harmonic transition-state theory on rev-vdW-DF2 run on the reaction RhHCl2* + H* → RhCl2* + H2* on Rh(111) (remark: this method missed its lab check on barriers; only an estimate, as no saddle converged) finished: log10 k_fwd (s⁻¹ per site, unit coverages) at 200 °C = 7.5, log10 k_fwd (s⁻¹ per site, unit coverages) at 300 °C = 8.6, log10 k_fwd (s⁻¹ per site, unit coverages) at 400 °C = 9.3, log10 of the backward rate constant in site⁻¹ s⁻¹ at 300 °C and unit coverages = 12.1
harmonic transition-state theory on RPBE//rev-vdW-DF2 run on splitting of SiCl3CH2CHCH2* into CH2CHCH2* + SiCl3* on the mixed cobalt/silicon-terminated CoSi2(110) surface (remark: only an estimate, as no saddle converged) finished: log10 kf(200 °C) in s⁻¹ = -1.6, log10 kf(300 °C) in s⁻¹ = 0.9, log10 kf(400 °C) in s⁻¹ = 2.6, log10 of the backward rate constant in site⁻¹ s⁻¹ at 300 °C and unit coverages = -2.0, log₁₀ of the surface reaction probability per collision from the gas phase at 300 °C = -18.7
harmonic transition-state theory on optB88-vdW//rev-vdW-DF2 run on reaction Cu(acac)2* → Cu(acac)* + acac* on Al-terminated θ-CuAl2(001) precovered with 3.8 CH3 per nm², 1.83 nm² cell, acac: acetylacetonate (remark: the same calculation in rev-vdW-DF2 missed its lab check on clean surfaces' barriers; the surface itself rearranges; it may split as it lands; the barrier may be far too high, as the path may not begin at the reactant's lowest pose; the layer rearranges into a higher form than its reference, and a lower one may exist; the search may have missed a lower arrangement of the layer; an earlier saddle may be higher; may be too fast, as any rise to the separated fragments isn't counted) finished: log10 kf(200 °C) in s⁻¹ = 8.5, log10 kf(300 °C) in s⁻¹ = 9.3, log10 kf(400 °C) in s⁻¹ = 9.9
harmonic transition-state theory on optB88-vdW//rev-vdW-DF2 run on loss of one I atom from adsorbed Al(C2H5)3I to the surface, forming Al(C2H5)3* and I*, on Al-terminated Al3Ti(110) (remark: the same calculation in rev-vdW-DF2 missed its lab check on barriers; only an estimate, as no saddle converged; a reactant or product has no intact minimum) finished: log10 kf(200 °C) in s⁻¹ = 10.2, log10 kf(300 °C) in s⁻¹ = 10.7, log10 kf(400 °C) in s⁻¹ = 11.1
harmonic transition-state theory on RPBE//rev-vdW-DF2 run on Cl transfer from Al(N(CH3)2)2Cl* to the Al/Sc-terminated Al3Sc(111) surface to give Al(N(CH3)2)2* and Cl* finished: log10 kf(200 °C) in s⁻¹ = 10.4, log10 kf(300 °C) in s⁻¹ = 11.0, log10 kf(400 °C) in s⁻¹ = 11.5, log10 of the backward rate constant in site⁻¹ s⁻¹ at 300 °C and unit coverages = 7.4, log₁₀ of the surface reaction probability per collision from the gas phase at 300 °C = -3.9
harmonic transition-state theory on optB88-vdW//rev-vdW-DF2 run on *BCl3 → *BCl2 + *Cl over Cu(111) (remark: the same calculation in rev-vdW-DF2 missed its lab check on barriers) finished: log10 kf(200 °C) in s⁻¹ = 11.2, log10 kf(300 °C) in s⁻¹ = 11.5, log10 kf(400 °C) in s⁻¹ = 11.7, log10 of the backward rate constant in site⁻¹ s⁻¹ at 300 °C and unit coverages = 8.4, log₁₀ of the surface reaction probability per collision from the gas phase at 300 °C = -1.2
harmonic transition-state theory on optB88-vdW//rev-vdW-DF2 run on *CHCO → *CHC + *O over Ru(0001) (remark: the same calculation in rev-vdW-DF2 missed its lab check on barriers) finished: log10 kf(200 °C) in s⁻¹ = -0.5, log10 kf(300 °C) in s⁻¹ = 1.8, log10 kf(400 °C) in s⁻¹ = 3.4, log10 of the backward rate constant in site⁻¹ s⁻¹ at 300 °C and unit coverages = -5.3
harmonic transition-state theory on r²SCAN+rVV10//rev-vdW-DF2 run on surface reaction Ni(C2H5)Cl(ads) + H(ads) → NiCl(ads) + C2H6(ads) on Al/Ni-terminated NiAl(110) (remark: the same calculation in rev-vdW-DF2 missed its lab check on barriers; the saddle is only one stage's, and another may be higher; DFT didn't follow the whole path) finished: log10 k_fwd (s⁻¹ per site, unit coverages) at 200 °C = 8.4, log10 k_fwd (s⁻¹ per site, unit coverages) at 300 °C = 9.3, log10 k_fwd (s⁻¹ per site, unit coverages) at 400 °C = 9.8, log10 of the backward rate constant in site⁻¹ s⁻¹ at 300 °C and unit coverages = 9.1
harmonic transition-state theory on rev-vdW-DF2 run on breakdown of CHCC(O)CHC already adsorbed on iridium (211) into CCHCO* and CHC* (remark: this method missed its lab check on barriers) finished: log10 kf(200 °C) in s⁻¹ = 3.0, log10 kf(300 °C) in s⁻¹ = 4.8, log10 kf(400 °C) in s⁻¹ = 6.1, log10 of the backward rate constant in site⁻¹ s⁻¹ at 300 °C and unit coverages = -2.7
harmonic transition-state theory on optB88-vdW//rev-vdW-DF2 run on elementary step CH3NHCHCH* → CH3NCHCH* + H* at the Co/Si-terminated (100) surface of CoSi (remark: the same calculation in rev-vdW-DF2 missed its lab check on barriers) finished: log10 kf(200 °C) in s⁻¹ = 5.6, log10 kf(300 °C) in s⁻¹ = 6.8, log10 kf(400 °C) in s⁻¹ = 7.7, log10 of the backward rate constant in site⁻¹ s⁻¹ at 300 °C and unit coverages = 6.2
harmonic transition-state theory on optB88-vdW//rev-vdW-DF2 run on HCOOH* dissociation to HCOO* + H* on F/Mo(110) with 7.1 F atoms/nm², A = 1.12 nm² (remark: the same calculation in rev-vdW-DF2 missed its lab check on clean surfaces' barriers; the layer rearranges into a higher form than its reference, and a lower one may exist; further bonds break past the saddle) finished: log10 kf(200 °C) in s⁻¹ = 6.7, log10 kf(300 °C) in s⁻¹ = 7.9, log10 kf(400 °C) in s⁻¹ = 8.7, log10 of the backward rate constant in site⁻¹ s⁻¹ at 300 °C and unit coverages = 0.4
harmonic transition-state theory on r²SCAN+rVV10//rev-vdW-DF2 run on dissociation of adsorbed O2 into 2 O adatoms on the Al-terminated RuAl(100) surface (remark: the same calculation in rev-vdW-DF2 missed its lab check on barriers; it probably has a faster way to split; the saddle is mainly another motion than the bond's breaking) finished: log10 kf(200 °C) in s⁻¹ = 11.6, log10 kf(300 °C) in s⁻¹ = 11.8, log10 kf(400 °C) in s⁻¹ = 11.8, log10 of the backward rate constant in site⁻¹ s⁻¹ at 300 °C and unit coverages = -20.4, log₁₀ of the surface reaction probability per collision from the gas phase at 300 °C = 0.0
harmonic transition-state theory on r²SCAN+rVV10//rev-vdW-DF2 run on TiI4* + SiI3* -> TiI3* + SiI4* on Si-terminated C54-TiSi2 (111) (remark: the same calculation in rev-vdW-DF2 missed its lab check on barriers; close to its periodic image, so may depend on the cell's size) finished: log10 k_fwd (s⁻¹ per site, unit coverages) at 200 °C = 4.5, log10 k_fwd (s⁻¹ per site, unit coverages) at 300 °C = 5.9, log10 k_fwd (s⁻¹ per site, unit coverages) at 400 °C = 6.9, log10 of the backward rate constant in site⁻¹ s⁻¹ at 300 °C and unit coverages = 9.9
harmonic transition-state theory on r²SCAN+rVV10//rev-vdW-DF2 run on decomposition of adsorbed AlBr to Al and Br adatoms over aluminum-terminated Al3Ta(110) (remark: the same calculation in rev-vdW-DF2 missed its lab check on barriers; the surface itself rearranges; the saddle is mainly another motion than the bond's breaking) finished: log10 kf(200 °C) in s⁻¹ = 11.2, log10 kf(300 °C) in s⁻¹ = 11.4, log10 kf(400 °C) in s⁻¹ = 11.6
harmonic transition-state theory on RPBE//rev-vdW-DF2 run on *SiHCl2 → *SiHCl + *Cl over Ni(111) finished: log10 kf(200 °C) in s⁻¹ = 11.4, log10 kf(300 °C) in s⁻¹ = 11.6, log10 kf(400 °C) in s⁻¹ = 11.7, log10 of the backward rate constant in site⁻¹ s⁻¹ at 300 °C and unit coverages = 8.3
harmonic transition-state theory on optB88-vdW//rev-vdW-DF2 run on decomposition of adsorbed Al(Me-amd)(C2H5)2 to surface-bound Al(Me-amd)(C2H5) and C2H5 fragments over Al/Rh-terminated RhAl(110), Me-amd: N,N'-dimethylacetamidinate (remark: the same calculation in rev-vdW-DF2 missed its lab check on barriers) finished: log10 kf(200 °C) in s⁻¹ = 11.0, log10 kf(300 °C) in s⁻¹ = 11.4, log10 kf(400 °C) in s⁻¹ = 11.7, log10 of the backward rate constant in site⁻¹ s⁻¹ at 300 °C and unit coverages = 7.0, log₁₀ of the surface reaction probability per collision from the gas phase at 300 °C = 0.0
harmonic transition-state theory on optB88-vdW//rev-vdW-DF2 run on dissociation of adsorbed cyclo[C(CH2CH3)(SiI)CHCHCHCH] into adsorbed EtCp and SiI on the Ni/Si-terminated (111) surface of NiSi (remark: the same calculation in rev-vdW-DF2 missed its lab check on barriers) finished: log10 kf(200 °C) in s⁻¹ = 7.5, log10 kf(300 °C) in s⁻¹ = 8.7, log10 kf(400 °C) in s⁻¹ = 9.5, log10 of the backward rate constant in site⁻¹ s⁻¹ at 300 °C and unit coverages = -0.6
harmonic transition-state theory on RPBE//rev-vdW-DF2 run on surface reaction TiNCl3(ads) → TiCl3(ads) + N(ads) on TiN(100) with mixed N/Ti termination finished: log10 kf(200 °C) in s⁻¹ = -14.4, log10 kf(300 °C) in s⁻¹ = -9.6, log10 kf(400 °C) in s⁻¹ = -6.2, log10 of the backward rate constant in site⁻¹ s⁻¹ at 300 °C and unit coverages = 11.0
harmonic transition-state theory on RPBE//rev-vdW-DF2 run on the reaction H2O* + Cl* → HCl* + OH* on W(110) finished: log10 k_fwd (s⁻¹ per site, unit coverages) at 200 °C = 0.3, log10 k_fwd (s⁻¹ per site, unit coverages) at 300 °C = 2.7, log10 k_fwd (s⁻¹ per site, unit coverages) at 400 °C = 4.3, log10 of the backward rate constant in site⁻¹ s⁻¹ at 300 °C and unit coverages = 11.0
harmonic transition-state theory on optB88-vdW//rev-vdW-DF2 run on reaction Ir(Cp)* + H* → Ir* + CpH* on Si-terminated IrSi(011) (axes b < a < c) (remark: the same calculation in rev-vdW-DF2 missed its lab check on barriers; only an estimate, as no saddle converged) finished: log10 k_fwd (s⁻¹ per site, unit coverages) at 200 °C = -12.3, log10 k_fwd (s⁻¹ per site, unit coverages) at 300 °C = -8.2, log10 k_fwd (s⁻¹ per site, unit coverages) at 400 °C = -5.3, log10 of the backward rate constant in site⁻¹ s⁻¹ at 300 °C and unit coverages = 1.0
harmonic transition-state theory on optB88-vdW//rev-vdW-DF2 run on NH2(ads) → NH(ads) + H(ads) on Al-terminated γ-TiAl(110) (remark: the same calculation in rev-vdW-DF2 missed its lab check on barriers) finished: log10 kf(200 °C) in s⁻¹ = 4.7, log10 kf(300 °C) in s⁻¹ = 6.2, log10 kf(400 °C) in s⁻¹ = 7.2, log10 of the backward rate constant in site⁻¹ s⁻¹ at 300 °C and unit coverages = -0.7
harmonic transition-state theory on rev-vdW-DF2 run on the reaction tmm* → CH2C(CH)CH2* + H* on Mo/N-terminated β-Mo2N(001), tmm: trimethylenemethane (remark: this method missed its lab check on barriers; the program warned about an electronic state) finished: log10 kf(200 °C) in s⁻¹ = 7.6, log10 kf(300 °C) in s⁻¹ = 8.5, log10 kf(400 °C) in s⁻¹ = 9.2, log10 of the backward rate constant in site⁻¹ s⁻¹ at 300 °C and unit coverages = 6.8
harmonic transition-state theory on rev-vdW-DF2 run on splitting of CH3OH* into CH3* + OH* on the mixed aluminum/iridium-terminated IrAl(110) surface (remark: this method missed its lab check on barriers) finished: log10 kf(200 °C) in s⁻¹ = -2.0, log10 kf(300 °C) in s⁻¹ = 0.8, log10 kf(400 °C) in s⁻¹ = 2.7, log10 of the backward rate constant in site⁻¹ s⁻¹ at 300 °C and unit coverages = -5.2, log₁₀ of the surface reaction probability per collision from the gas phase at 300 °C = -9.0
harmonic transition-state theory on RPBE//rev-vdW-DF2 run on loss of one Br atom from adsorbed MoOBr3 to the surface, forming MoOBr2* and Br*, on Si-terminated Mo3Si(110) (remark: no saddle, as the path falls straight to the products) finished: log10 kf(200 °C) in s⁻¹ = 13.0, log10 kf(300 °C) in s⁻¹ = 13.1, log10 kf(400 °C) in s⁻¹ = 13.1, log10 of the backward rate constant in site⁻¹ s⁻¹ at 300 °C and unit coverages = 8.8